Computed values

According to r2SCAN+rVV10, a (10-10) slab in vacuum with 6 cation layers cleaved from bulk wurtzite ZnO (space group P6_3mc) (2×1 cell, with 1 × (O replaced by 2 Cl) on each face per 34 Å² cell) (remark: not checked against measurements) has a mean d(M–Cl_2c) at the surface of 2.34 Å, an average Bader charge of 2-fold coordinated surface Cl of -0.59 e, a mean d(M–Cl_3c) at the surface of 2.38 Å, an average Bader charge of 3-fold coordinated surface Cl of -0.61 e, a mean d(M–O_3c) at the surface of 1.87 Å and an average Bader charge of 3-fold coordinated surface O of -1.23 e.
According to r2SCAN+rVV10, an unsupported 6-cation-layer ZrO<sub>2</sub> (010) slab cleaved from the monoclinic P21/c phase (double-sided HCl adsorption, 1 per side per 27 Å² cell) (remark: not checked against measurements) has a mean d(M–Cl_2c) at the surface of 2.61 Å, an average Bader charge of 2-fold coordinated surface Cl of -0.67 e, a mean d(M–O_2c) at the surface of 2.01 Å, an average Bader charge of 2-fold coordinated surface O of -1.23 e, a mean d(M–O_3c) at the surface of 2.14 Å and an average Bader charge of 3-fold coordinated surface O of -1.31 e.
According to r2SCAN+rVV10, an unsupported 6-cation-layer Hf<sub>0.5</sub>Zr<sub>0.5</sub>O<sub>2</sub> (010) slab cleaved from the monoclinic P21/c phase (Hf and Zr on alternate atomic planes, top and bottom surfaces each with 1 × (2 Cl in place of one O) per 27 Å² cell) (remark: not checked against measurements) has a mean M–(μ_2-Cl) bond distance on the face with the lower vacuum energy level of 2.62 Å, an average Bader charge of 2-fold cation-coordinated chlorine at the lower-vacuum-level surface of -0.66 e, a mean M–(μ_2-O) bond distance on the face with the lower vacuum energy level of 1.94 Å, an average Bader charge of 2-fold cation-coordinated oxygen at the lower-vacuum-level surface of -1.19 e, a mean M–(μ_3-O) bond distance on the face with the lower vacuum energy level of 2.06 Å and an average Bader charge of 3-fold cation-coordinated oxygen at the lower-vacuum-level surface of -1.30 e.
At the r2SCAN+rVV10 level, a Pca2_1 HfO<sub>2</sub> (001) slab in vacuum (6 cation layers) (P ∥ c, Cl⁻(ads) on the P+ face and H⁺(ads) on the P− face, 1 of each per 26 Å² cell) (remark: not checked against measurements) shows an average bond length of 2-fold coordinated Cl at the positive polar surface of 2.66 Å, an average q<sub>Bader</sub> of Cl bound to 2 cations (P+ face) of -0.70 e, an average bond length of 2-fold coordinated O at the positive polar surface of 1.98 Å, an average q<sub>Bader</sub> of O bound to 2 cations (P+ face) of -1.27 e, an average bond length of 3-fold coordinated O at the positive polar surface of 2.11 Å and an average q<sub>Bader</sub> of O bound to 3 cations (P+ face) of -1.26 e.
According to r2SCAN+rVV10, a free-standing (110) film of 10 cation layers cut from rock salt (Fm-3m) MgO (2×2 cell, with 1 × (O replaced by 2 Cl) on each face per 50 Å² cell) (remark: not checked against measurements) has a mean d(M–Cl_2c) at the surface of 2.38 Å, an average Bader charge of 2-fold coordinated surface Cl of -0.85 e, a mean d(M–Cl_3c) at the surface of 2.49 Å, an average Bader charge of 3-fold coordinated surface Cl of -0.86 e, a mean d(M–O_4c) at the surface of 1.97 Å and an average Bader charge of 4-fold coordinated surface O of -1.63 e.